Formula; Case; Theory; Remark; ΔE_seg (bulk Cu substitutional reference, negative = exothermic segregation) [eV]
W at the Σ5 (210)[001] symmetric tilt grain boundary in fcc Cu; substituting on the most open Cu site, one solute atom per 0.86 nm²; r²SCAN; this method missed its lab check; -0.32